Calculated properties

Within PBEsol, the TaReNiB<sub>2</sub> (110) surface [Imm2] (nonmagnetic calculation) is found to have a surface formation energy of 3.42 J/m2.

ScThS<sub>3</sub> [Cmcm] was studied in r2SCAN, for the best-conducting or the mean polarisation (remark: above a zero of ε1 at 1.38 eV that is too damped to count), where its lowest plasmon energy for the most conductive or the average polarisation equals 18.61 eV.